DFT results

formula & space group & case & theory & change in volume [%] \\
\hline
scandium orthoniobate & P4̄m2, No. 115 & under 4 GPa pressure & DFT (PBE) & -2.345 \\
ScInN₂ & P4/mmm, No. 123 & under 4.5 GPa pressure & DFT (PBE) & -2.373 \\
TaSbO₅ & I4mm, No. 107 & under 5 GPa pressure & DFT (PBE) & -4.092 \\
ScGa₂AlO₆ & P4/mmm, No. 123 & under 9 GPa pressure & DFT (PBEsol) & -6.059 \\
Ba₂TiPbO₆ & P4/mmm, No. 123 & under 10 GPa pressure & DFT (PBE) & -6.543 \\
Ta2NbN3 & P-62m & at 2 GPa & DFT (PBEsol) & -0.604 \\
TiSi₂C₂Sn & P3m1, No. 156 & under 2 GPa pressure & DFT (PBEsol) & -1.356 \\
T-phase bismuth iron oxide & - & under 1 GPa pressure & rev-vdW-DF2 & -1.149 \\
Mn₂PCl & R3̄m, No. 166 & under 3 GPa pressure & DFT (PBE) & -4.856 \\
Ge₂Ga₂O₅ & P3̄m1, No. 164 & under 1 GPa pressure & rev-vdW-DF2 & -1.421 \\
AlMoN₂ & P3̄m1, No. 164 & under 3 GPa pressure & DFT (PBEsol) & -0.941 \\
TaVS₅ & I4mm, No. 107 & under 6 GPa pressure & DFT (PBEsol) & -13.85 \\
PbLa2TiO6 & R-3 & at 4.5 GPa & DFT (PBE) & -4.399 \\
WReO₆ & P4/mmm, No. 123 & under 8 GPa pressure & DFT (PBEsol) & -2.930 \\
GeSi6C7 & R3m & at 1.5 GPa & rev-vdW-DF2 & -1.466 \\
Pb₄C₃Ge & P4̄m2, No. 115 & under 4 GPa pressure & r2SCAN meta-GGA & -4.871 \\
K₂SnGeCl₆ & P4/mmm, No. 123 & under 2 GPa pressure & DFT (PBEsol) & -6.241 \\
KScNb₂O₆ & P4/mmm, No. 123 & under 20 GPa pressure & DFT (PBE) & -8.721 \\
MoO₂Se & P4/mmm, No. 123 & under 15 GPa pressure & DFT (PBE) & -8.782 \\
ScZnAlC₂ & P4̄m2, No. 115 & under 4 GPa pressure & DFT (PBEsol) & -2.979 \\
Si₃C₂Sn & P3m1, No. 156 & under 4 GPa pressure & rev-vdW-DF2 & -6.399 \\
TiCoCu₂ & P4mm, No. 99 & under 1.5 GPa pressure & DFT (PBEsol) & -0.845 \\
Ge5Se2Te3 & R-3m & at 1.5 GPa & r2SCAN meta-GGA & -2.494 \\
MoReS4 & P-6m2 & at 6 GPa & PBE+D3(BJ) & -7.652 \\